La6PAs5 in #12, (010) face, 6.5 Å film by DFT (PBEsol) -> surface energy 1.28 J/m^2
YScN2 in #141, (110) face, 16.6 Å film by DFT (PBEsol) -> surface energy 2.31 J/m^2